Simulation summary

1. CePuO$_5$ in C2/c: r2SCAN+U Pu spin moment magnitude (with SOC) 1.64 Bohr magnetons, total spin moment (SOC included) 1.86 μB per formula unit
2. CsTlRuO4 in I-4: r2SCAN+rVV10 Ru spin moment magnitude (with SOC) 0.79 Bohr magnetons, O spin moment magnitude (with SOC) 0.16 Bohr magnetons
3. Pu$_2$Mo$_3$Si$_4$ in P2$_1$/c: DFT (r2SCAN) Pu spin moment magnitude (with SOC) 4.36 Bohr magnetons, total spin moment (SOC included) 9.08 μB per formula unit
4. Sc$_4$FeSb in C2/c: DFT (r2SCAN) Sc spin moment magnitude (with SOC) 0.35 Bohr magnetons, Fe spin moment magnitude (with SOC) 2.00 Bohr magnetons, total spin moment (SOC included) 0.80 μB per formula unit
5. CsTl2TiI6 in P1, #1: r2SCAN+U+rVV10 Ti spin moment magnitude (with SOC) 0.97 Bohr magnetons, total spin moment (SOC included) 1.00 μB per formula unit
6. CaBiFe$_2$O$_6$ in I4mm: r2SCAN+U Fe spin moment magnitude (with SOC) 3.54 Bohr magnetons
7. Ba4RuIr2O10 in Cmc21: DFT (r2SCAN) Ru spin moment magnitude (with SOC) 1.11 Bohr magnetons, total spin moment (SOC included) 2.06 μB per formula unit
8. Fe2Pd3Au in P4/mmm: DFT (r2SCAN) Fe spin moment magnitude (with SOC) 3.33 Bohr magnetons, total spin moment (SOC included) 7.31 μB per formula unit
9. HfTi$_2$Al$_2$ in P4/mbm: DFT (r2SCAN) Ti spin moment magnitude (with SOC) 0.85 Bohr magnetons
10. bismuth cobaltate (BiCoO$_3$) in Pnma: r2SCAN+U Co spin moment magnitude (with SOC) 2.89 Bohr magnetons
11. Sr$_2$NiTeO$_6$ in Fm-3m: r2SCAN+U Ni spin moment magnitude (with SOC) 1.70 Bohr magnetons
12. AgMnPaS$_4$ in Imma: DFT (r2SCAN) Mn spin moment magnitude (with SOC) 4.26 Bohr magnetons
13. NiIBr$_4$ in C2/c: r2SCAN+U+rVV10 Ni spin moment magnitude (with SOC) 1.53 Bohr magnetons, I spin moment magnitude (with SOC) 0.19 Bohr magnetons, total spin moment (SOC included) 1.15 μB per formula unit
14. Cs$_2$SrCrI$_6$ in C2/m: r2SCAN+U+rVV10 Cr spin moment magnitude (with SOC) 3.77 Bohr magnetons, total spin moment (SOC included) 4.01 μB per formula unit
15. RbCaPu2Cl8 in P2/m: r2SCAN+rVV10 Pu spin moment magnitude (with SOC) 4.94 Bohr magnetons, total spin moment (SOC included) 10.72 μB per formula unit
16. GaAmTeO$_6$ in P-31c: DFT (r2SCAN) Am spin moment magnitude (with SOC) 5.33 Bohr magnetons, total spin moment (SOC included) 5.85 μB per formula unit